Relaxed structures from a DFT study of one impact of a neutral 25 eV Ar atom on bare Cu(100); incident along the normal, on a line that passes 0.95 Å from Cu at the top and 1.75 Å from Cu at the top

They can include metastable forms, forms that only their symmetry keeps from distorting, and reference structures, such as a clean host or a free molecule. Many lattices were held, and may come from another functional. Learned potentials proposed many of the starting structures, and made any amorphous part.

A slab after an impact (140 Cu atoms), relaxed in r2SCAN with the first 28 atoms held:
140
Lattice="5.035 12.5875 0 -10.07 10.07 0 0 0 21.1" pbc="T T F"
Cu -1.259 1.259 2
Cu -3.776 3.776 2
Cu -1.259 3.776 2
Cu 1.259 3.776 2
Cu -6.294 6.294 2
Cu -3.776 6.294 2
Cu -1.259 6.294 2
Cu 1.259 6.294 2
Cu -8.811 8.811 2
Cu -6.294 8.811 2
Cu -3.776 8.811 2
Cu -1.259 8.811 2
Cu 1.259 8.811 2
Cu -8.811 11.329 2
Cu -6.294 11.329 2
Cu -3.776 11.329 2
Cu -1.259 11.329 2
Cu 1.259 11.329 2
Cu 3.776 11.329 2
Cu -6.294 13.846 2
Cu -3.776 13.846 2
Cu -1.259 13.846 2
Cu 1.259 13.846 2
Cu -6.294 16.364 2
Cu -3.776 16.364 2
Cu -1.259 16.364 2
Cu -6.294 18.881 2
Cu -3.776 18.881 2
Cu 0 0.001 3.767
Cu -2.518 2.518 3.768
Cu 0 2.518 3.768
Cu -5.037 5.036 3.767
Cu -2.52 5.036 3.766
Cu -0.002 5.036 3.767
Cu -7.553 7.553 3.767
Cu -5.036 7.553 3.767
Cu -2.519 7.554 3.765
Cu -0.002 7.554 3.766
Cu 2.516 7.554 3.765
Cu -7.552 10.071 3.768
Cu -5.035 10.071 3.767
Cu -2.518 10.071 3.767
Cu 0 10.071 3.766
Cu 2.518 10.07 3.766
Cu -7.552 12.588 3.769
Cu -5.035 12.588 3.769
Cu -2.517 12.588 3.768
Cu 0 12.588 3.768
Cu 2.518 12.588 3.768
Cu -7.554 15.106 3.766
Cu -5.037 15.106 3.768
Cu -2.519 15.106 3.768
Cu -0.001 15.106 3.769
Cu -5.037 17.624 3.767
Cu -2.52 17.624 3.767
Cu -5.035 20.141 3.766
Cu -1.259 1.26 5.583
Cu -3.777 3.777 5.583
Cu -1.26 3.777 5.583
Cu 1.258 3.778 5.583
Cu -6.295 6.295 5.583
Cu -3.777 6.295 5.583
Cu -1.26 6.295 5.582
Cu 1.258 6.295 5.582
Cu -8.812 8.813 5.583
Cu -6.294 8.813 5.583
Cu -3.777 8.812 5.583
Cu -1.26 8.812 5.582
Cu 1.258 8.812 5.582
Cu -8.812 11.33 5.583
Cu -6.294 11.33 5.583
Cu -3.777 11.33 5.583
Cu -1.259 11.33 5.583
Cu 1.258 11.329 5.582
Cu 3.776 11.33 5.583
Cu -6.295 13.848 5.583
Cu -3.777 13.848 5.584
Cu -1.26 13.847 5.584
Cu 1.258 13.847 5.583
Cu -6.295 16.366 5.583
Cu -3.778 16.366 5.583
Cu -1.26 16.365 5.584
Cu -6.295 18.883 5.582
Cu -3.777 18.883 5.583
Cu -0.002 0.007 7.413
Cu -2.521 2.522 7.413
Cu -0.004 2.525 7.412
Cu -5.039 5.04 7.413
Cu -2.522 5.04 7.413
Cu -0.005 5.043 7.411
Cu -7.556 7.56 7.413
Cu -5.038 7.557 7.413
Cu -2.521 7.558 7.413
Cu -0.005 7.559 7.412
Cu 2.512 7.559 7.413
Cu -7.556 10.078 7.413
Cu -5.038 10.075 7.413
Cu -2.52 10.075 7.413
Cu -0.003 10.075 7.413
Cu 2.515 10.074 7.413
Cu -7.557 12.596 7.412
Cu -5.038 12.594 7.413
Cu -2.521 12.594 7.413
Cu -0.002 12.592 7.413
Cu 2.516 12.591 7.413
Cu -7.559 15.114 7.413
Cu -5.041 15.114 7.413
Cu -2.524 15.113 7.414
Cu -0.004 15.11 7.412
Cu -5.04 17.631 7.414
Cu -2.523 17.63 7.414
Cu -5.038 20.147 7.413
Cu -1.26 1.26 9.174
Cu -3.778 3.778 9.173
Cu -1.26 3.778 9.173
Cu 1.257 3.784 9.176
Cu -6.295 6.296 9.174
Cu -3.778 6.295 9.174
Cu -1.26 6.295 9.174
Cu 1.256 6.298 9.174
Cu -8.812 8.823 9.176
Cu -6.295 8.813 9.174
Cu -3.777 8.813 9.174
Cu -1.26 8.813 9.174
Cu 1.257 8.814 9.175
Cu -8.813 11.34 9.176
Cu -6.295 11.33 9.173
Cu -3.777 11.331 9.174
Cu -1.259 11.33 9.173
Cu 1.259 11.332 9.175
Cu 3.775 11.331 9.175
Cu -6.295 13.848 9.173
Cu -3.777 13.85 9.174
Cu -1.259 13.848 9.173
Cu 1.258 13.848 9.174
Cu -6.296 16.366 9.174
Cu -3.78 16.372 9.175
Cu -1.26 16.366 9.174
Cu -6.295 18.883 9.175
Cu -3.778 18.892 9.176

A slab after an impact (140 Cu atoms), relaxed in PBEsol with the first 28 atoms held:
140
Lattice="5.035 12.5875 0 -10.07 10.07 0 0 0 21.1" pbc="T T F"
Cu -1.259 1.259 2
Cu -3.776 3.776 2
Cu -1.259 3.776 2
Cu 1.259 3.776 2
Cu -6.294 6.294 2
Cu -3.776 6.294 2
Cu -1.259 6.294 2
Cu 1.259 6.294 2
Cu -8.811 8.811 2
Cu -6.294 8.811 2
Cu -3.776 8.811 2
Cu -1.259 8.811 2
Cu 1.259 8.811 2
Cu -8.811 11.329 2
Cu -6.294 11.329 2
Cu -3.776 11.329 2
Cu -1.259 11.329 2
Cu 1.259 11.329 2
Cu 3.776 11.329 2
Cu -6.294 13.846 2
Cu -3.776 13.846 2
Cu -1.259 13.846 2
Cu 1.259 13.846 2
Cu -6.294 16.364 2
Cu -3.776 16.364 2
Cu -1.259 16.364 2
Cu -6.294 18.881 2
Cu -3.776 18.881 2
Cu 0 0 3.748
Cu -0.002 2.518 3.747
Cu -5.035 5.034 3.749
Cu -2.519 5.034 3.746
Cu -0.002 5.034 3.747
Cu -2.516 7.553 3.748
Cu -0.001 7.553 3.749
Cu 2.517 7.554 3.748
Cu -7.552 10.07 3.747
Cu -5.033 10.07 3.748
Cu -2.516 10.071 3.748
Cu 0.002 10.07 3.748
Cu 2.518 10.071 3.749
Cu -7.553 12.587 3.747
Cu -5.035 12.587 3.747
Cu -2.517 12.588 3.748
Cu 0.001 12.587 3.749
Cu 2.517 12.587 3.748
Cu -7.555 15.105 3.747
Cu -5.036 15.103 3.748
Cu -2.518 15.105 3.749
Cu -0.001 15.104 3.75
Cu 2.516 15.104 3.748
Cu -5.035 17.624 3.748
Cu -2.517 17.622 3.75
Cu -5.035 20.142 3.75
Cu -7.551 7.552 3.75
Cu -5.033 7.551 3.751
Cu -1.265 3.776 5.547
Cu 1.254 3.778 5.547
Cu -6.292 6.294 5.55
Cu -3.778 6.296 5.548
Cu -1.261 6.295 5.547
Cu 1.254 6.295 5.548
Cu -8.81 8.813 5.548
Cu -6.29 8.812 5.547
Cu -3.772 8.811 5.549
Cu -1.256 8.814 5.549
Cu 1.26 8.813 5.549
Cu -8.813 11.329 5.545
Cu -6.29 11.326 5.547
Cu 3.78 11.329 5.549
Cu -6.296 13.843 5.547
Cu -3.777 13.846 5.549
Cu 1.256 13.844 5.549
Cu 3.774 13.845 5.549
Cu -6.297 16.366 5.547
Cu -3.778 16.364 5.55
Cu 1.255 16.361 5.548
Cu -6.293 18.885 5.55
Cu -3.774 11.329 5.551
Cu -1.256 11.329 5.551
Cu 1.263 11.326 5.55
Cu -1.261 13.847 5.551
Cu -1.261 16.364 5.551
Cu -3.775 18.883 5.552
Cu 0.002 0.002 7.349
Cu -2.519 2.518 7.348
Cu -0.001 2.518 7.347
Cu -0.007 5.037 7.347
Cu -7.548 7.556 7.346
Cu -5.033 7.555 7.348
Cu -0.001 7.555 7.346
Cu -7.551 10.07 7.347
Cu -7.555 12.584 7.345
Cu 0 12.586 7.347
Cu -7.559 15.104 7.344
Cu -5.038 15.104 7.347
Cu -2.52 17.626 7.35
Cu -2.519 5.033 7.351
Cu -2.516 7.553 7.352
Cu 2.516 7.554 7.351
Cu -5.032 10.07 7.351
Cu -2.514 10.069 7.352
Cu 0.005 10.069 7.351
Cu 2.526 10.069 7.356
Cu -5.035 12.586 7.351
Cu -2.518 12.589 7.351
Cu 2.517 12.585 7.351
Cu -2.522 15.11 7.354
Cu -0.002 15.105 7.352
Cu -5.038 17.621 7.351
Cu -0.003 17.622 7.35
Cu -5.029 20.142 7.352
Cu -1.26 1.26 9.095
Cu -3.777 3.779 9.095
Cu -1.247 3.767 9.094
Cu 1.263 3.797 9.098
Cu -3.786 6.306 9.094
Cu -1.267 6.284 9.097
Cu 1.244 6.307 9.095
Cu -8.802 8.824 9.098
Cu -6.288 8.805 9.096
Cu -3.769 8.819 9.095
Cu -1.247 8.802 9.098
Cu 1.268 8.817 9.093
Cu -8.818 11.347 9.1
Cu -6.297 11.319 9.096
Cu -3.776 11.337 9.097
Cu -1.257 11.322 9.095
Cu 1.258 11.331 9.094
Cu 3.782 11.314 9.095
Cu -6.294 13.827 9.092
Cu -1.263 13.839 9.095
Cu 1.253 13.847 9.095
Cu -3.777 13.856 9.095
Cu -6.308 16.345 9.093
Cu -3.789 16.381 9.099
Cu -1.267 16.36 9.095
Cu -6.279 18.865 9.099
Cu -3.768 18.898 9.095
Cu -1.259 18.878 9.094

A slab after an impact (140 Cu atoms), relaxed in RPBE with the first 28 atoms held:
140
Lattice="5.035 12.5875 0 -10.07 10.07 0 0 0 21.1" pbc="T T F"
Cu -1.259 1.259 2
Cu -3.776 3.776 2
Cu -1.259 3.776 2
Cu 1.259 3.776 2
Cu -6.294 6.294 2
Cu -3.776 6.294 2
Cu -1.259 6.294 2
Cu 1.259 6.294 2
Cu -8.811 8.811 2
Cu -6.294 8.811 2
Cu -3.776 8.811 2
Cu -1.259 8.811 2
Cu 1.259 8.811 2
Cu -8.811 11.329 2
Cu -6.294 11.329 2
Cu -3.776 11.329 2
Cu -1.259 11.329 2
Cu 1.259 11.329 2
Cu 3.776 11.329 2
Cu -6.294 13.846 2
Cu -3.776 13.846 2
Cu -1.259 13.846 2
Cu 1.259 13.846 2
Cu -6.294 16.364 2
Cu -3.776 16.364 2
Cu -1.259 16.364 2
Cu -6.294 18.881 2
Cu -3.776 18.881 2
Cu -2.518 2.518 3.873
Cu -0.001 2.516 3.871
Cu -2.519 5.035 3.872
Cu -0.001 5.036 3.873
Cu -7.551 7.552 3.871
Cu -5.035 7.552 3.874
Cu -2.517 7.552 3.873
Cu 0.001 7.554 3.872
Cu 2.518 7.552 3.873
Cu -10.069 10.068 3.874
Cu -7.551 10.068 3.872
Cu -5.033 10.07 3.872
Cu -2.515 10.069 3.871
Cu 0.002 10.072 3.873
Cu 2.52 10.071 3.872
Cu -7.553 12.585 3.872
Cu -5.034 12.588 3.873
Cu -2.516 12.587 3.872
Cu 0.001 12.589 3.874
Cu 2.518 12.589 3.873
Cu -7.552 15.105 3.872
Cu -5.034 15.106 3.873
Cu -2.516 15.105 3.873
Cu 0 15.104 3.874
Cu -5.034 17.623 3.876
Cu -2.519 17.623 3.871
Cu -0.002 17.621 3.873
Cu -5.033 20.138 3.872
Cu -1.26 1.261 5.796
Cu -1.261 3.776 5.794
Cu 1.258 3.774 5.789
Cu -3.78 6.29 5.795
Cu -1.258 6.294 5.793
Cu 1.257 6.293 5.793
Cu -8.807 8.808 5.793
Cu -6.29 8.81 5.792
Cu -3.773 8.811 5.791
Cu -1.255 8.812 5.791
Cu 1.262 8.814 5.794
Cu -8.813 11.323 5.793
Cu -6.295 11.329 5.793
Cu -3.774 11.329 5.79
Cu -1.256 11.33 5.791
Cu 1.262 11.332 5.795
Cu 3.781 11.33 5.796
Cu -6.293 13.849 5.791
Cu -3.773 13.848 5.794
Cu -1.256 13.848 5.797
Cu 1.26 13.848 5.802
Cu -6.292 16.365 5.798
Cu -3.774 16.364 5.797
Cu -1.258 16.363 5.797
Cu 1.255 16.362 5.798
Cu -6.292 18.882 5.795
Cu -3.776 18.88 5.795
Cu -1.262 18.878 5.794
Cu -2.514 2.522 7.723
Cu 0.004 2.516 7.714
Cu -2.519 5.039 7.709
Cu -0.003 5.036 7.709
Cu -7.549 7.551 7.715
Cu -5.034 7.551 7.712
Cu -2.519 7.558 7.713
Cu -0.003 7.553 7.715
Cu 2.513 7.552 7.709
Cu -7.553 10.065 7.716
Cu -5.032 10.069 7.712
Cu -2.514 10.073 7.707
Cu 0.002 10.068 7.715
Cu 2.52 10.071 7.718
Cu -7.55 12.582 7.713
Cu -5.032 12.585 7.711
Cu -2.522 12.588 7.711
Cu -0.006 12.583 7.719
Cu 2.515 12.589 7.72
Cu 5.031 12.584 7.718
Cu -7.558 15.102 7.711
Cu -5.034 15.106 7.715
Cu -2.512 15.109 7.724
Cu 0.009 15.102 7.724
Cu -5.035 17.624 7.722
Cu -2.516 17.624 7.72
Cu 0 17.618 7.723
Cu -5.032 20.141 7.717
Cu -1.242 3.747 9.591
Cu -3.764 3.807 9.588
Cu 1.276 3.8 9.591
Cu -3.787 6.327 9.595
Cu -1.274 6.268 9.589
Cu 1.245 6.316 9.583
Cu -8.81 8.845 9.595
Cu -6.287 8.775 9.591
Cu -3.766 8.847 9.591
Cu -1.251 8.783 9.59
Cu 1.267 8.835 9.591
Cu -6.297 11.295 9.589
Cu -1.266 11.296 9.591
Cu 3.773 11.302 9.591
Cu -8.812 11.355 9.587
Cu -3.78 11.366 9.592
Cu 1.254 11.354 9.592
Cu -6.291 13.812 9.593
Cu -1.27 13.813 9.591
Cu 3.772 13.82 9.595
Cu -3.782 13.881 9.594
Cu 1.254 13.875 9.595
Cu -6.304 16.329 9.58
Cu -1.254 16.329 9.602
Cu -3.778 16.398 9.598
Cu -1.263 18.846 9.595
Cu -6.285 18.854 9.591
Cu -3.773 18.918 9.593
